Computed values

| formula | symmetry | case | theory | result |
|---|---|---|---|---|
| VPtGa | Cmcm | -1.5% uniaxial strain along [010] | PBEsol+DMFT | largest lasting magnetic moment of any d shell in the paramagnetic regime 1.162 μB; largest instantaneous d-electron local moment 2.203 μB; quasiparticle mass enhancement factor m*/m_b 2.014 |
| CoFeNi3 | Cmcm | - | PBEsol+DMFT | largest lasting magnetic moment of any d shell in the paramagnetic regime 2.362 μB; largest instantaneous d-electron local moment 2.649 μB |
| Mn6N | P-31m | - | PBEsol+DMFT | largest lasting magnetic moment of any d shell in the paramagnetic regime 0.544 μB; largest instantaneous d-electron local moment 2.136 μB; quasiparticle mass enhancement factor m*/m_b 1.723 |
| SSe3V2 | Pmm2 | constrained to the Mo2SSe3 lattice | PBEsol+DMFT | largest lasting magnetic moment of any d shell in the paramagnetic regime 0.624 μB; largest instantaneous d-electron local moment 1.881 μB; quasiparticle mass enhancement factor m*/m_b 1.647 |
| Al3BRh6Y2 | P-6m2 | - | PBEsol+DMFT | largest lasting magnetic moment of any d shell in the paramagnetic regime 0.000 μB; largest instantaneous d-electron local moment 1.163 μB; quasiparticle mass enhancement factor m*/m_b 1.060 |
| CoFe2Nb3 | P4/mmm | - | PBEsol+DMFT | largest lasting magnetic moment of any d shell in the paramagnetic regime 1.076 μB; largest instantaneous d-electron local moment 1.977 μB; quasiparticle mass enhancement factor m*/m_b 2.568 |
| Fe4GaN2Zn | P-6m2 | - | PBEsol+DMFT | largest lasting magnetic moment of any d shell in the paramagnetic regime 1.273 μB; largest instantaneous d-electron local moment 2.144 μB; quasiparticle mass enhancement factor m*/m_b 2.513 |
| Cu4ScTi | P4/mmm | - | PBEsol+DMFT | largest lasting magnetic moment of any d shell in the paramagnetic regime 0.345 μB; largest instantaneous d-electron local moment 1.684 μB; quasiparticle mass enhancement factor m*/m_b 1.312 |
| CrHgO2 | R-3m | constrained to the CrZnO2 lattice | PBEsol+DMFT | largest lasting magnetic moment of any d shell in the paramagnetic regime 2.797 μB; largest instantaneous d-electron local moment 2.973 μB |
| Co2Ni3Pd2 | C2/m | - | PBEsol+DMFT | largest lasting magnetic moment of any d shell in the paramagnetic regime 1.511 μB; largest instantaneous d-electron local moment 1.846 μB; quasiparticle mass enhancement factor m*/m_b 3.545 |
| hexagonal Cr2N | - | +3% uniaxial strain parallel to [1-100] | PBEsol+DMFT | largest lasting magnetic moment of any d shell in the paramagnetic regime 0.524 μB; largest instantaneous d-electron local moment 2.098 μB; quasiparticle mass enhancement factor m*/m_b 1.594 |
| AlCoFeGaNi2Zr2 | Pmm2 | - | PBEsol+DMFT | largest lasting magnetic moment of any d shell in the paramagnetic regime 0.765 μB; largest instantaneous d-electron local moment 1.832 μB; quasiparticle mass enhancement factor m*/m_b 1.731 |